Sn₂RuLa (Cmcm, No. 63)
functional: DFT (r2SCAN)
surface energy γ of the lowest-energy face in its most stable termination: 0.68 J/m2

(1-10)-oriented Mn₅Li₂Si₅O₁₆ surface (P1, No. 1)
functional: r²SCAN+U
remark: may be polar
E_surf: 1.03 J/m2

RuSn₈Ga₇F₄₀ (P-1, No. 2)
functional: DFT (r2SCAN)
shear modulus G: 20 GPa
modulus of elasticity in tension: 48 GPa

PrCuGe2 (Cmcm), (131) surface
functional: DFT (r2SCAN)
non-dissociative H₂O adsorption energy with the r2SCAN functional: -0.80 eV

GaTa₃B (Cmcm, No. 63)
functional: DFT (r2SCAN)
cell volume per atom: 15.1 A^3/atom

Y₆N (R-3, No. 148)
functional: DFT (r2SCAN)
magnetic moment: 0.00 μ_B/atom

(110)-oriented cubic CeO₂ surface
functional: DFT (r2SCAN)
E_surf: 1.09 J/m2
measured: CeO2 (Fm-3m): mean surface energy = 0.86 J/m² (surface enthalpy, hydrated surface, averaged over facets, calorimetry on nanoparticles)

BiGe4Te5 (Immm)
functional: r²SCAN+rVV10
ρ: 6.86 g/cm^3
formation energy with respect to competing phases: 121 meV atom⁻¹
cohesive energy: 3.13 eV/atom
DOS at the Fermi level: 0.37 per eV per atom

Pd4CuGaP (P4/mmm)
functional: DFT (r2SCAN)
cell volume per atom: 14.4 A^3/atom

Al₂Pt₃Sr (P6/mmm, No. 191)
functional: DFT (PBEsol)
B_0: 141 GPa

Dy₃Sb₅O₁₂ (I-43m, No. 217)
functional: hybrid DFT (HSE06)
remark: 4f levels left out
computed E_gap: 4.24 eV

Ta₂Ba₂O₇ (Cmcm, No. 63)
functional: DFT (r2SCAN)
remark: without LO-TO splitting
highest phonon wavenumber at q = 0 (without LO–TO splitting): 866 cm-1

Nb₄Bi₅AgO₁₈ (Cm, No. 8)
functional: hybrid DFT (HSE06)
E_form: -1.93 eV/atom

Pd₂Ge (I4/mmm, No. 139)
functional: DFT (r2SCAN)
E_form: -0.44 eV/atom

Ag2HgSnTe2Se2 (C2)
functional: the study of doping limits (r²SCAN+rVV10, against HSE06's band edges)
E_C − E_F at the n-type doping limit: -0.15 eV
p-type Fermi-level pinning energy above the valence-band maximum: 0.23 eV

(100)-oriented V₄CuO₁₁ surface (Cm, No. 8)
functional: r²SCAN+U+rVV10
remark: may be polar
E_surf: 0.80 J/m2